Relaxed structures from a DFT study of Ag on Al's site in Al8SbAs7 (F-43m)

They can include metastable forms and reference structures, such as a clean host or a free molecule. Learned potentials proposed many of the starting structures, and made any amorphous part.

A periodic cell (32 Al, 28 As and 4 Sb atoms), relaxed in DD-RSH-CAM:
64
Lattice="0 11.485 0 -11.485 0 0 0 0 11.485" pbc="T T T"
As -5.742 0.001 0
Sb 0 0 0
As -2.871 2.872 0.004
Sb -5.742 5.743 0
As 0.001 5.743 0
As -8.613 8.614 0.004
Al -4.312 1.431 1.432
Al -1.432 4.311 1.432
Al -10.054 7.173 1.432
Al -7.174 10.053 1.432
Al -9.995 1.49 1.491
Al -7.233 4.252 1.491
Al -4.253 7.232 1.491
Al -1.491 9.994 1.491
As -2.871 0.005 2.871
As -5.737 2.872 2.871
As -0.004 2.872 2.871
As -8.613 5.748 2.871
As -2.871 5.739 2.871
As -11.48 8.614 2.871
As -5.746 8.614 2.871
As -8.613 11.481 2.871
Al -1.432 1.431 4.312
Al -7.233 1.49 4.253
Al -9.995 4.252 4.253
Al -4.312 4.31 4.312
Al -7.175 7.173 4.312
Al -1.491 7.232 4.253
Al -4.253 9.994 4.253
Al -10.054 10.053 4.312
Sb -5.742 0 5.742
As 0.001 0.001 5.742
As -8.613 2.872 5.746
As -2.871 2.872 5.737
As -5.742 5.743 5.742
Sb 0 5.743 5.742
As -8.613 8.614 5.737
As -2.871 8.614 5.746
Al -10.054 1.431 7.175
Al -4.253 1.49 7.233
Al -7.174 4.311 7.174
Al -1.491 4.252 7.234
Al -9.995 7.232 7.233
Al -4.312 7.173 7.175
Al -7.233 9.994 7.234
Al -1.432 10.053 7.174
As -8.613 0.005 8.613
As -11.48 2.872 8.613
As -5.746 2.872 8.613
As -8.613 5.739 8.613
As -2.871 5.748 8.613
As -5.737 8.614 8.613
As -0.004 8.614 8.613
As -2.871 11.481 8.613
Al -1.491 1.49 9.995
Al -4.253 4.252 9.995
Al -7.233 7.232 9.995
Al -9.995 9.994 9.995
Al -7.175 1.431 10.054
Al -10.054 4.31 10.054
Al -1.432 7.173 10.054
Al -4.312 10.053 10.054
As -8.613 2.872 11.48
As -2.871 8.614 11.48

The host's own cell (Al8SbAs7), relaxed in DD-RSH-CAM with the lattice held:
{"group": "F-43m", "cell": {"a": 11.485}, "sites": [["Al", "16e", 0.1246, 0.1246, 0.3754], ["Al", "16e", 0.13, 0.13, 0.87], ["As", "4b", 0, 0, 0.5], ["As", "24g", 0.0005, 0.25, 0.25], ["Sb", "4a", 0, 0, 0]]}

A periodic cell (1 Ag, 31 Al, 28 As and 4 Sb atoms, charge +1, net moment 1 μB), relaxed in DD-RSH-CAM:
64
Lattice="0 11.485 0 -11.485 0 0 0 0 11.485" pbc="T T T"
As -2.843 2.856 0.016
Sb -5.736 5.747 0
As -8.627 8.64 0.016
Al -4.289 1.434 1.426
Al -1.419 4.325 1.42
Al -10.049 7.194 1.426
Al -7.157 10.063 1.42
Al -9.973 1.509 1.477
Al -7.231 4.252 1.484
Al -4.238 7.244 1.477
Al -1.475 10.008 1.478
As -2.846 0.034 2.839
As -11.449 8.637 2.839
As -8.599 0.003 2.861
As -11.48 2.884 2.861
As -5.728 2.88 2.857
As -8.603 5.755 2.857
As -2.852 5.755 2.86
As -5.728 8.631 2.86
Al -7.22 1.498 4.229
Al -9.984 4.263 4.228
Al -1.485 7.297 4.201
Al -4.186 9.998 4.201
Al -1.415 1.435 4.294
Al -4.278 4.318 4.292
Al -7.165 7.205 4.292
Al -10.048 10.068 4.294
As -11.461 0.021 5.719
As -8.612 2.871 5.737
As -2.868 2.862 5.717
As -5.819 5.664 5.683
Sb -0.009 5.77 5.727
As -8.62 8.615 5.717
As -2.828 8.655 5.7
Sb -5.713 11.474 5.727
Al -10.048 1.435 7.135
Al -1.419 10.063 7.104
Al -4.245 1.496 7.225
Al -7.187 4.295 7.179
Al -1.499 4.253 7.189
Al -9.987 7.238 7.225
Ag -4.287 7.196 7.192
Al -7.23 9.983 7.189
As -8.603 0.018 8.603
As -11.465 2.879 8.603
As -5.747 2.863 8.604
As -8.62 5.736 8.604
As -0.009 8.627 8.584
As -2.856 11.474 8.583
As -2.817 5.653 8.719
As -5.83 8.665 8.719
Al -1.495 1.499 9.947
Al -9.983 9.988 9.947
Al -7.164 1.434 10.045
Al -4.26 4.205 10.007
Al -10.049 4.319 10.045
Al -7.278 7.222 10.007
Al -1.412 7.203 10.053
Al -4.28 10.071 10.053
Sb -11.465 0.018 11.465
As -5.735 0.017 11.48
As -8.602 2.881 11.463
As -11.466 5.747 11.48
As -2.856 8.627 11.475

A periodic cell (1 Ag, 31 Al, 28 As and 4 Sb atoms, net moment 2 μB), relaxed in DD-RSH-CAM:
64
Lattice="0 11.485 0 -11.485 0 0 0 0 11.485" pbc="T T T"
As -5.741 0.007 0.001
As -2.855 2.856 0.018
As -11.476 5.743 0.001
As -8.628 8.628 0.018
Al -4.295 1.432 1.431
Al -1.431 4.319 1.433
Al -10.051 7.189 1.431
Al -7.165 10.052 1.433
Al -9.986 1.498 1.488
Al -7.231 4.253 1.491
Al -4.248 7.236 1.492
Al -1.484 10 1.487
As -2.858 0.027 2.846
As -11.457 8.626 2.846
As -8.605 0 2.864
As -11.484 2.879 2.864
As -5.736 2.872 2.865
As -8.612 5.747 2.865
As -2.856 5.754 2.871
As -5.729 8.627 2.871
Al -1.481 7.287 4.233
Al -4.197 10.003 4.233
Al -1.423 1.431 4.299
Al -7.227 1.491 4.251
Al -9.993 4.257 4.251
Al -4.285 4.313 4.303
Al -7.171 7.199 4.303
Al -10.053 10.061 4.299
As -11.464 0.019 5.727
As -8.62 2.864 5.738
As -2.869 2.86 5.729
As -5.829 5.655 5.693
Sb -0.01 5.758 5.726
As -8.624 8.615 5.729
As -2.814 8.67 5.684
Sb -5.726 11.474 5.726
Al -1.425 10.059 7.114
Al -10.051 1.433 7.152
Al -4.253 1.486 7.232
Al -1.487 4.242 7.209
Al -7.199 4.285 7.187
Al -9.997 7.231 7.232
Ag -4.286 7.198 7.17
Al -7.242 9.997 7.209
As -8.617 0.014 8.612
As -11.47 2.866 8.612
As -5.75 2.86 8.613
As -8.624 5.734 8.613
As -0.011 8.624 8.592
As -2.86 11.473 8.592
As -2.821 5.646 8.705
As -5.837 8.663 8.706
Al -1.498 1.491 9.976
Al -4.261 4.21 10.02
Al -7.274 7.223 10.02
Al -9.993 9.985 9.975
Al -7.173 1.429 10.052
Al -10.055 4.311 10.052
Al -1.423 7.192 10.051
Al -4.292 10.061 10.051
Sb -11.478 0.006 11.471
As -8.609 2.875 11.475
Sb -5.74 5.744 11.483
As -2.866 8.617 11.479

A periodic cell (1 Ag, 31 Al, 28 As and 4 Sb atoms, charge -1, net moment 1 μB), relaxed in DD-RSH-CAM:
64
Lattice="0 11.485 0 -11.485 0 0 0 0 11.485" pbc="T T T"
As -5.741 0.019 0.007
As -2.861 2.858 0.015
As -11.464 5.743 0.007
Sb -5.744 5.74 0.003
As -8.626 8.623 0.015
As -2.86 8.623 0.005
Al -4.304 1.433 1.429
Al -1.436 4.322 1.432
Al -10.051 7.18 1.429
Al -7.162 10.048 1.432
Al -9.99 1.494 1.486
Al -7.242 4.242 1.488
Al -4.247 7.237 1.498
Al -1.483 10.001 1.501
As -5.741 2.853 2.848
As -8.631 5.743 2.848
As -2.866 0.029 2.853
As -0.007 2.874 2.864
As -2.87 5.74 2.878
As -11.455 8.618 2.853
As -5.743 8.614 2.878
As -8.61 11.477 2.864
Al -7.232 1.486 4.248
Al -9.998 4.251 4.248
Al -1.495 7.283 4.237
Al -4.201 9.989 4.237
Al -1.435 1.438 4.312
Al -4.361 4.317 4.299
Al -7.168 7.123 4.298
Al -10.046 10.049 4.312
As -11.466 0.017 5.733
As -8.626 2.858 5.737
As -2.886 2.883 5.724
As -5.789 5.695 5.691
Sb -0.013 5.756 5.73
As -8.601 8.598 5.724
As -2.812 8.672 5.692
Sb -5.727 11.471 5.73
Al -7.168 4.315 7.117
Al -1.429 10.055 7.12
Al -10.05 1.434 7.152
Al -4.25 1.493 7.232
Al -1.52 4.274 7.226
Al -9.991 7.234 7.232
Ag -4.296 7.188 7.169
Al -7.21 9.964 7.225
As -8.605 0.006 8.601
As -11.478 2.879 8.601
As -5.749 2.882 8.597
As -8.602 5.735 8.597
As -0.009 8.621 8.6
As -2.863 11.475 8.6
As -2.823 5.703 8.728
As -5.781 8.661 8.728
Al -7.163 1.435 10.037
Al -1.497 1.497 9.974
Al -4.247 4.231 10.008
Al -10.048 4.321 10.038
Al -7.253 7.236 10.008
Al -9.987 9.986 9.974
Al -1.414 7.178 10.073
Al -4.306 10.07 10.073
Sb -11.48 0.004 11.47
As -8.614 2.869 11.461

A periodic cell (1 Ag, 31 Al, 28 As and 4 Sb atoms, charge -2), relaxed in DD-RSH-CAM:
64
Lattice="0 11.485 0 -11.485 0 0 0 0 11.485" pbc="T T T"
As -5.741 0.022 0.011
As -2.867 2.857 0.018
As -11.462 5.743 0.011
As -8.627 8.617 0.018
Al -4.306 1.433 1.428
Al -1.435 4.317 1.431
Al -10.05 7.178 1.428
Al -7.167 10.049 1.431
Al -9.991 1.493 1.487
Al -7.223 4.261 1.482
Al -4.25 7.234 1.488
Al -1.502 9.982 1.492
As -5.734 2.858 2.848
As -8.625 5.75 2.848
As -2.873 0.023 2.853
As -0.005 2.872 2.87
As -2.87 5.739 2.878
As -11.461 8.611 2.853
As -5.745 8.614 2.878
As -8.612 11.479 2.87
Al -1.492 7.275 4.247
Al -4.209 9.992 4.247
Al -1.439 1.432 4.316
Al -7.228 1.492 4.251
Al -9.992 4.256 4.251
Al -4.357 4.316 4.313
Al -7.168 7.128 4.313
Al -10.052 10.045 4.316
As -11.469 0.015 5.74
As -8.624 2.86 5.742
As -2.868 2.886 5.736
As -5.789 5.695 5.684
Sb -0.016 5.74 5.74
As -8.598 8.616 5.736
As -2.806 8.678 5.678
Sb -5.744 11.468 5.74
Al -7.161 4.323 7.122
Al -1.436 10.048 7.127
Al -10.05 1.434 7.162
Al -4.25 1.492 7.228
Al -9.992 7.234 7.228
Ag -4.287 7.196 7.152
Al -1.491 4.247 7.282
Al -7.236 9.993 7.282
As -8.629 0.03 8.61
As -11.453 2.855 8.61
As -5.738 2.889 8.605
As -8.595 5.746 8.605
As -0.013 8.611 8.608
As -2.873 11.471 8.608
As -2.815 5.697 8.658
As -5.786 8.668 8.658
Al -7.163 1.441 10.04
Al -1.497 1.491 9.981
Al -10.042 4.321 10.041
Al -4.198 4.255 9.983
Al -1.435 7.123 10.046
Al -7.229 7.286 9.983
Al -9.992 9.987 9.981
Al -4.361 10.048 10.046
As -8.607 2.877 11.473
Sb -5.736 5.748 11.456
As -2.872 8.612 11.463
Sb -0.004 11.48 11.481

A periodic cell (1 Ag, 31 Al, 28 As and 4 Sb atoms, charge -1, net moment 1 μB), relaxed in DD-RSH-CAM:
64
Lattice="0 11.485 0 -11.485 0 0 0 0 11.485" pbc="T T T"
As -5.741 0.014 0.006
As -8.603 2.882 0.002
As -2.86 2.856 0.024
As -11.471 5.743 0.005
As -8.629 8.625 0.024
Al -4.298 1.437 1.432
Al -1.428 4.315 1.432
Al -10.047 7.186 1.431
Al -7.169 10.056 1.431
Al -9.986 1.498 1.491
Al -7.216 4.269 1.488
Al -4.244 7.241 1.487
Al -1.506 9.978 1.482
As -2.862 0.027 2.844
As -11.457 8.622 2.845
As -8.606 0.003 2.869
As -11.481 2.878 2.869
As -5.728 2.881 2.869
As -8.603 5.756 2.87
As -2.853 5.753 2.869
As -5.731 8.631 2.869
Al -1.482 7.289 4.238
Al -4.196 10.002 4.238
Al -1.424 1.429 4.302
Al -7.223 1.499 4.253
Al -9.985 4.261 4.253
Al -4.275 4.314 4.316
Al -7.169 7.209 4.316
Al -10.055 10.06 4.303
As -11.463 0.022 5.733
As -8.613 2.871 5.741
As -2.85 2.865 5.74
As -5.822 5.661 5.686
Sb -0.015 5.748 5.737
As -8.619 8.634 5.74
As -2.815 8.669 5.676
Sb -5.737 11.469 5.737
Al -1.431 10.053 7.116
Al -10.047 1.437 7.165
Al -4.247 1.489 7.234
Al -7.189 4.295 7.195
Al -9.995 7.238 7.234
Ag -4.288 7.196 7.185
Al -1.46 4.216 7.268
Al -7.268 10.024 7.269
As -8.64 0.04 8.623
As -11.444 2.845 8.623
As -5.739 2.868 8.622
As -2.822 5.648 8.634
As -8.616 5.745 8.622
As -0.02 8.616 8.6
As -5.836 8.663 8.634
As -2.868 11.464 8.6
Al -1.502 1.489 9.98
Al -4.209 4.231 9.994
Al -1.443 7.137 10.024
Al -7.253 7.276 9.994
Al -9.996 9.982 9.98
Al -4.348 10.041 10.024
Al -7.174 1.437 10.056
Al -10.048 4.31 10.055
As -2.877 8.608 11.446
Sb -5.73 5.755 11.454
Sb -0.003 11.481 11.48

A periodic cell (1 Ag, 31 Al, 28 As and 4 Sb atoms, charge +2), relaxed in DD-RSH-CAM with forces of up to 0.11 eV/Å left:
64
Lattice="0 11.485 0 -11.485 0 0 0 0 11.485" pbc="T T T"
As -2.855 2.862 0.023
Sb -5.747 5.755 0.001
As -8.637 8.643 0.023
Al -4.297 1.435 1.428
Al -1.438 4.334 1.434
Al -10.065 7.202 1.428
Al -7.166 10.062 1.433
Al -9.974 1.525 1.496
Al -7.242 4.258 1.491
Al -4.247 7.254 1.495
Al -1.497 10.003 1.496
As -2.868 0.036 2.842
As -11.463 8.632 2.843
As -5.749 2.879 2.862
As -0.021 2.88 2.868
As -8.62 5.752 2.861
As -2.867 5.761 2.87
As -5.74 8.633 2.87
As -8.619 11.479 2.868
Al -7.234 1.508 4.237
Al -9.992 4.267 4.236
Al -1.505 7.313 4.215
Al -4.187 9.994 4.213
Al -1.432 1.427 4.3
Al -4.28 4.325 4.301
Al -7.174 7.219 4.302
Al -10.074 10.069 4.3
As -11.478 0.023 5.726
As -8.629 2.873 5.735
As -2.884 2.855 5.719
As -5.842 5.657 5.69
Sb -0.03 5.777 5.73
As -8.646 8.616 5.717
As -2.869 8.631 5.738
Sb -5.724 11.467 5.729
Al -10.062 1.437 7.136
Al -1.433 10.067 7.109
Al -4.255 1.51 7.239
Al -1.511 4.246 7.193
Al -7.204 4.296 7.193
Al -9.989 7.246 7.239
Ag -4.326 7.173 7.201
Al -7.254 9.987 7.194
As -8.621 0.026 8.615
As -11.474 2.879 8.614
As -5.768 2.861 8.608
As -8.64 5.731 8.608
As -0.032 8.628 8.582
As -2.872 11.468 8.582
As -2.842 5.653 8.711
As -5.846 8.658 8.712
Al -1.516 1.516 9.949
Al -9.983 9.983 9.949
Al -4.273 4.206 10.008
Al -7.295 7.226 10.007
Al -7.175 1.438 10.053
Al -10.063 4.324 10.054
Al -1.429 7.216 10.055
Al -4.284 10.071 10.055
As -5.756 0.01 11.483
Sb -0.001 0.013 11.466
As -8.62 2.88 11.469
As -0.006 5.744 11.483
As -2.875 8.624 11.48

A periodic cell (1 Ag, 31 Al, 28 As and 4 Sb atoms, charge +1, net moment 3 μB), relaxed in DD-RSH-CAM with forces of up to 0.12 eV/Å left:
64
Lattice="0 11.485 0 -11.485 0 0 0 0 11.485" pbc="T T T"
As -5.746 0.008 0.002
As -2.849 2.847 0.026
As -11.476 5.738 0.002
As -8.638 8.635 0.026
Al -4.303 1.434 1.429
Al -1.418 4.313 1.432
Al -10.05 7.181 1.429
Al -7.171 10.066 1.432
Al -9.977 1.506 1.497
Al -7.245 4.239 1.504
Al -4.215 7.268 1.506
Al -1.489 9.995 1.494
As -2.858 0.037 2.837
As -11.447 8.626 2.837
As -5.733 2.872 2.867
As -0.001 2.876 2.87
As -2.857 5.737 2.869
As -8.611 5.751 2.867
As -5.747 8.626 2.869
As -8.608 11.483 2.87
Al -7.232 1.508 4.25
Al -9.975 4.252 4.25
Al -1.478 7.316 4.221
Al -4.168 10.005 4.221
Al -1.419 1.427 4.299
Al -4.291 4.309 4.306
Al -7.175 7.193 4.306
Al -10.057 10.065 4.299
As -11.462 0.022 5.728
As -8.619 2.865 5.746
As -2.87 2.857 5.718
As -5.825 5.659 5.697
Sb -0.022 5.75 5.719
As -8.627 8.614 5.719
As -2.823 8.661 5.684
Sb -5.733 11.462 5.719
Al -1.421 10.063 7.105
Al -10.049 1.435 7.155
Al -4.23 1.499 7.241
Al -1.495 4.231 7.217
Al -7.195 4.289 7.191
Ag -4.286 7.198 7.179
Al -9.985 7.254 7.241
Al -7.253 9.989 7.217
As -8.62 0.013 8.612
As -11.471 2.864 8.612
As -5.759 2.857 8.616
As -8.627 5.724 8.616
As -0.026 8.62 8.586
As -2.864 11.458 8.586
As -2.822 5.652 8.702
As -5.832 8.662 8.702
Al -1.503 1.495 9.968
Al -4.226 4.2 10.021
Al -7.284 7.258 10.021
Al -9.989 9.981 9.968
Al -7.177 1.423 10.056
Al -10.06 4.307 10.056
Al -1.42 7.183 10.053
Al -4.301 10.064 10.053
Sb -11.482 0.001 11.467
As -8.613 2.871 11.469
Sb -5.753 5.731 11.475
As -2.864 8.62 11.466

A periodic cell (1 Ag, 31 Al, 28 As and 4 Sb atoms, charge +1, net moment 1 μB), relaxed in DD-RSH-CAM:
64
Lattice="0 11.485 0 -11.485 0 0 0 0 11.485" pbc="T T T"
Sb -11.48 0.004 0.003
As -5.748 0.012 0.008
As -2.864 2.86 0.013
As -11.472 5.736 0.008
As -8.625 8.62 0.014
Al -4.3 1.428 1.437
Al -1.425 4.303 1.427
Al -10.056 7.184 1.438
Al -7.181 10.059 1.428
Al -9.983 1.501 1.492
Al -7.231 4.253 1.482
Al -4.251 7.233 1.483
Al -1.493 9.991 1.494
As -2.872 5.728 2.849
As -5.754 8.612 2.849
As -2.861 0.009 2.864
As -5.745 2.866 2.859
As -0.002 2.869 2.869
As -8.617 5.739 2.859
As -11.477 8.623 2.865
As -8.615 11.481 2.869
Al -7.24 1.495 4.245
Al -9.987 4.244 4.245
Al -1.464 7.187 4.21
Al -4.295 10.021 4.21
Al -1.426 1.425 4.304
Al -4.286 4.292 4.287
Al -7.191 7.199 4.288
Al -10.059 10.057 4.304
As -2.755 8.729 5.627
As -11.482 0.002 5.731
Sb -5.745 0.007 5.738
As -8.618 2.866 5.744
As -2.869 2.857 5.727
Sb -11.475 5.738 5.739
As -5.814 5.67 5.652
As -8.627 8.614 5.727
Al -10.056 1.428 7.157
Al -4.252 1.494 7.232
Al -1.47 4.218 7.206
Al -7.186 4.298 7.181
Al -9.989 7.232 7.233
Ag -4.311 7.173 7.204
Al -7.265 10.013 7.206
Al -1.399 10.085 7.215
As -8.624 0.021 8.622
As -2.872 0.004 8.614
As -11.462 2.86 8.622
As -5.749 2.867 8.607
As -8.617 5.735 8.607
As -11.479 8.612 8.615
As -2.773 5.659 8.694
As -5.826 8.71 8.695
Al -1.491 1.495 9.99
Al -4.258 4.224 10.001
Al -7.26 7.226 10.001
Al -9.988 9.993 9.99
Al -7.17 1.437 10.053
Al -10.047 4.314 10.053
Al -1.405 7.195 10.074
Al -4.289 10.078 10.074
As -8.609 2.875 11.474
Sb -5.739 5.745 11.473
As -2.868 8.615 11.48
